Simulation summary

| Compound | System | Functional | Shortest distance from the molecule's C to the surface's Cu [Å] | Net Bader charge of the adsorbed molecule [e] |
|---|---|---|---|---|
| pristine Cu(111) | phenol adsorbed, 0.88 nm² supercell | r2SCAN+rVV10 | 2.70 | 0.02 |